DFT results

Task: estimate the DFT-HSE06 result for a neutral Ge-on-Hf antisite (site 2 of 2) in Hf2TiGeO8 (P2) (36-atom cell).
Answer: average outward displacement of the defect's nearest neighbors -0.130 Å and max. displacement of host atoms 0.216 Å

Q: What does DFT-r2SCAN give for a neutral Y vacancy (next to 5 Co and 2 Zn) in Y4Co3Zn (Pmm2) (32-atom cell)?
A: The average outward displacement of the defect's nearest neighbors is 0.010 Å and the max. displacement of host atoms is 0.190 Å.

Q: What does DFT-r2SCAN give for neutral Vac_V in VTi2Hf2N5 (R-3m) (40-atom cell)?
A: The average outward displacement of the defect's nearest neighbors is 0.060 Å and the max. displacement of host atoms is 0.104 Å.

Q: What does DFT-r2SCAN give for a neutral Ni vacancy (next to 2 Fe, 8 Ni and 2 Pt) in FePtPdNi5 (Pmmm) (32-atom cell)?
A: The average outward displacement of the defect's nearest neighbors is -0.022 Å and the max. displacement of host atoms is 0.032 Å.

Task: estimate the DFT-r2SCAN result for neutral V_Al in AlGa2Sb3 (P63mc) (36-atom cell).
Answer: average outward displacement of the defect's nearest neighbors -0.281 Å and max. displacement of host atoms 0.284 Å

Task: estimate the DFT-r2SCAN result for neutral Mo_Ta in Mo2TaTi2 (R-3m) (35-atom cell).
Answer: average outward displacement of the defect's nearest neighbors -0.015 Å and max. displacement of host atoms 0.036 Å

Task: estimate the DFT-r2SCAN result for neutral V_Al (site 3 of 3) in Al9YCa2 (R-3m) (48-atom cell).
Answer: average outward displacement of the defect's nearest neighbors -0.075 Å and max. displacement of host atoms 0.281 Å

Q: What does DFT-r2SCAN give for neutral V_Ti (site 3 of 3) in Ti5Te (Cmmm) (36-atom cell)?
A: The average outward displacement of the defect's nearest neighbors is -0.025 Å and the max. displacement of host atoms is 0.181 Å.

Task: estimate the DFT-r2SCAN result for neutral V_Se (site 1 of 2) in KSe (P-62m) (36-atom cell).
Answer: average outward displacement of the defect's nearest neighbors -1.053 Å and max. displacement of host atoms 1.053 Å

Task: estimate the DFT-r2SCAN result for neutral V_Pd in Pd2BaGe (P63/mmc) (32-atom cell).
Answer: average outward displacement of the defect's nearest neighbors -0.040 Å and max. displacement of host atoms 0.176 Å

Task: estimate the DFT-r2SCAN result for neutral V_Sn in SnZnCu2SeTe3 (Cm) (32-atom cell).
Answer: average outward displacement of the defect's nearest neighbors -0.182 Å and max. displacement of host atoms 0.235 Å

Task: estimate the DFT-r2SCAN result for neutral V_Ni in NiYB4 (I4/mmm) (24-atom cell).
Answer: average outward displacement of the defect's nearest neighbors 0.028 Å and max. displacement of host atoms 0.081 Å

Task: estimate the DFT-r2SCAN result for neutral V_Hg (site 1 of 2) in ZnHgCdSe3 (P3m1) (36-atom cell).
Answer: average outward displacement of the defect's nearest neighbors -0.277 Å and max. displacement of host atoms 0.296 Å

Task: estimate the DFT-r2SCAN result for a neutral Nb-on-Ta antisite (next to 8 Ta) in Ta8Nb (I4/mmm) (27-atom cell).
Answer: average outward displacement of the defect's nearest neighbors -0.011 Å and max. displacement of host atoms 0.027 Å

Task: estimate the r²SCAN+rVV10 result for a neutral Mo vacancy in MoBr4 (C2/m) (30-atom cell) (remark: doubtful: the cell, or its vacuum, may be too small for this result).
Answer: average outward displacement of the defect's nearest neighbors 0.169 Å and max. displacement of host atoms 0.744 Å

Task: estimate the DFT-r2SCAN result for a neutral Pd-on-Ga antisite (5-fold site) in Y2Pd4Ga3Ge (P-4m2) (30-atom cell).
Answer: average outward displacement of the defect's nearest neighbors 0.082 Å and max. displacement of host atoms 0.521 Å

Q: What does DFT-HSE06 give for neutral V_Si in SnCdSiO5 (C2/c) (48-atom cell)?
A: The average outward displacement of the defect's nearest neighbors is -0.053 Å and the max. displacement of host atoms is 0.749 Å.

Task: estimate the DFT-r2SCAN result for neutral V_Sn (site 5 of 7) in Sn7Si9 (Cm) (48-atom cell) (remark: doubtful: a label or description may not fit the structure that was computed).
Answer: average outward displacement of the defect's nearest neighbors -0.608 Å

Task: estimate the DFT-r2SCAN result for a neutral Mg vacancy in Mg2Cd2HgTe5 (C2) (30-atom cell).
Answer: average outward displacement of the defect's nearest neighbors -0.202 Å and max. displacement of host atoms 0.221 Å

Q: What does r²SCAN+rVV10 give for neutral V_Te (site 1 of 4) in Mo3WS4Te4 (Cm) (24-atom cell)?
A: The average outward displacement of the defect's nearest neighbors is -0.048 Å and the max. displacement of host atoms is 0.113 Å.

Q: What does DFT-r2SCAN give for neutral V_Zn (site 5 of 5) in Zn5Cd2BeTe8 (R3m) (48-atom cell)?
A: The average outward displacement of the defect's nearest neighbors is -0.129 Å and the max. displacement of host atoms is 0.142 Å.

Task: estimate the DFT-r2SCAN result for neutral Sc_Nb in NbScSi (I4/mmm) (30-atom cell).
Answer: average outward displacement of the defect's nearest neighbors 0.055 Å and max. displacement of host atoms 0.100 Å

Task: estimate the DFT-r2SCAN result for neutral V_Nb (14-fold site) in InNb3 (P4/mmm) (32-atom cell).
Answer: average outward displacement of the defect's nearest neighbors -0.044 Å and max. displacement of host atoms 0.126 Å

Q: What does DFT-HSE06 give for neutral V_S (site 1 of 4) in wurtz-kesterite SnCoLi2S4 (32-atom cell)?
A: The average outward displacement of the defect's nearest neighbors is 0.020 Å and the max. displacement of host atoms is 0.509 Å.